Computed values

| formula | case | method | remark | O-Si bond distance [Å] | O(surface)-Mo(adsorbate) bond distance [Å] |
|---|---|---|---|---|---|
| amorphous SiO2 with 4.1 F per nm² | surface O atom (bonded to Si, and to Mo of the adsorbate; 0.1 Å above the adsorbate-free surface's top heavy atom) beside reacted MoOCl4 (split into Cl3MoO (on O) and Cl (on Si)), coverage 0.69 per nm² | r2SCAN+rVV10 | one small patch, and a learned potential made the glass; the surface is metastable, as it has a lower form; other products may be lower | 1.61 | 1.88 |